- FePd₄CoPt₃ (Cm, #8): HISS (remark: doubtful: it includes the strain energy of another functional's geometry) energy of mixing from FePd4Pt4 and FePd4Co4 in the C2/m structure -71.43 meV/atom